formula & symmetry & system & theory & remark & highest-frequency Γ mode without LO–TO splitting [cm-1] \\
\hline
Mg2H2O3 & P-3m1 & -2% uniaxial strain along [11-20] & HSE06+D3 & without LO-TO splitting & 3990 \\
Nb$_2$Pd & Fmmm & under biaxial strain of -0.5% in the (100) plane & HSE12s & doubtful: differences from other cells or methods may come from unequal k-meshes, smearings or other settings; without LO-TO splitting & 239 \\
Ti$_2$Sn & P6$_3$/mmc & at 12 GPa & r2SCAN meta-GGA & without LO-TO splitting & 324 \\
BaPdZnAl & R3m & - & HSE06 hybrid DFT & without LO-TO splitting & 272 \\
BaRh$_6$Si$_4$ & P-6m2 & - & PET-MAD-S 1.6 (machine-learned potential) & without LO-TO splitting & 354 \\
ordered Pd$_5$Zn$_{0.5}$Cd$_{0.5}$ & C2/m & - & DFT (PBEsol) & without LO-TO splitting & 227 \\
Ag$_2$CdSiSSe$_3$ & Cm & under biaxial strain of -1% in the (001) plane & r2SCAN meta-GGA & without LO-TO splitting & 475 \\
ordered GaP$_{0.8}$As$_{0.2}$ & I-4m2 & - & PET-OMAD-S+D3(BJ) (machine-learned potential) & without LO-TO splitting & 381 \\